Computed values

We ran LDA on r2SCAN+rVV10 geometries on the Ru/o-Hf0.5Zr0.5O2/Ru stack in short circuit ((111)-oriented Pca2_1 film, (0001)-oriented metal) (6 cation planes thick, ordered alloy, hcp Ru strained to fit the film, abrupt single-domain model, polarization counted from cubic fluorite, polarized from bottom to top, with one added O atom just under cation plane 3 from the bottom (by its place in the cubic fluorite), one per 45 Å², neutral cell) (remark: not checked against measurements; the defect may be spread over several sites; includes a change in the film far from the defect; includes a slide or shear of the stack; includes the electrode's rearranging) and found that its incorporation energy of the added O relative to O2 at 0 K, uncorrected is -2.19 eV.